Computed values

alpha-cristobalite SiO₂ (101) surface carrying 4.9 × 10¹⁴ single silanols/cm², band of the bend of CH bonded to two C and Hf (the 4th highest in wavenumber of 5 such; 6 modes per cell) at the reacting site after the step O-H* + Hf(MeCp)2Me(OMe) → O-Hf(MeCp)2(OMe)* + CH4, supercell cross-section 1.6 nm² | rev-vdW-DF2 (remark: such values missed their lab check in r2SCAN+rVV10; the product may have lower forms) | intensity-weighted mean harmonic frequency: 825 cm-1
the reaction CH2NC* + O* → CHNC* + OH* on Mo(111) | r2SCAN+rVV10//rev-vdW-DF2 (remark: not checked against measurements) | energy change of the surface reaction, each species adsorbed on its own: 0.26 eV
surface reaction Si₂H₆(ads) + F(ads) → SiH₃SiH₂(ads) + HF(ads) on Si-terminated hexagonal MoSi₂(101̄1) | rev-vdW-DF2 (remark: this method missed its lab check) | reaction barrier referenced to the separately adsorbed reactants: 1.59 eV
(001) face of silicon (2×1 structure, rest of the surface covered with H), band of the rock of SiH3 bonded to Ge (2 modes per cell) at the reacting site after the step SiH4(g) → SiH3* + H* (at the two atoms of one dimer (bare Ge and bare Ge)), supercell cross-section 2.4 nm² | r2SCAN+rVV10 (remark: not checked against measurements; this method's intensities are noisy on Si and Ge, and weak ones by twofold or more; the product may have lower forms) | absolute IR intensity A per cell (E-field perpendicular to the surface): 0.7 km/mol
SiCl₄* on Cu(111) | optB88-vdW//rev-vdW-DF2 (remark: the same calculation in rev-vdW-DF2 missed its lab check on binding energies) | ΔG_ads (harmonic approximation, 200 °C, 10 Pa): 0.66 eV | ΔG_ads (harmonic approximation, 300 °C, 10 Pa): 0.89 eV | ΔG_ads (harmonic approximation, 400 °C, 10 Pa): 1.12 eV
monoclinic HfO2 (P21/c), Mg on Hf's site next to a vacancy of O, in its lowest form at each charge | DFT-HSE06 (remark: not checked against measurements) | relaxation volume (charge state -2, electron reservoir at the VBM): 0.1 Å3 | relaxation volume ΔV_rel of the -2 charge state, Fermi energy at the conduction band edge: 0.0 Å3 | formation energy shift per percent of tensile biaxial (001) strain, q = -2, at EF = EV: -67 meV/% | strain coefficient of the formation energy for uniaxial stress along [100], tension positive, charge state q = -2, EF = VBM: -83 meV/%
non-crystalline InGaZnO₄, O atom (bonded to 2 In and 1 Ga; 3.43 Å from the defect) at an O vacancy holding one H (charge -1; as H on metal; the missing O was bonded to 2 Ga and 1 Zn; nearest metals In at 2.0 Å, In at 2.1 Å, In at 2.4 Å, Ga at 2.8 Å and Ga at 3.5 Å) | DFT-r2SCAN (remark: such values missed their lab check; a learned potential made the glass; it may ionize in a larger cell; metals trap two of the electrons, and in HSE06 such forms are almost never as stable as charge +1) | ¹⁷O quadrupole coupling C_Q (eQV_zz/h): 5.44 MHz | EFG tensor asymmetry: 0.43
clean β-Ga₂O₃(010) surface, reaction Ga* + NbF5(g) → [1 Nb in Ga's place, with 2 F adsorbed]* + GaF3(g) at a top Ga atom (originally bonded to 3 O), 1.37 nm^2 surface supercell | HSE06-D3(BJ)//r2SCAN+rVV10 (remark: not checked against measurements; the surface is metastable, as it has a lower form) | reaction energy of the conversion: -2.10 eV